Simulation summary

## α-cristobalite SiO2(101) with 4.9 Q³ silanols/nm², C atom (in C7H5O2Ru; bonded to H, 2 C and Ru; one of 5 alike) of the adsorbed product of the step O-H* + RuCpEt(CO)2 → O-Ru(C5H5)(CO)2* + C2H6, surface coverage 0.61 nm⁻²
PBEsol ΔSCF on r²SCAN+rVV10 geometries results
remark: not checked against measurements; the product may have lower forms
core-level C 1s binding-energy shift (relative to C bonded to H, 2 C and Ru in gaseous RuCpEt(CO)2): 0.61 eV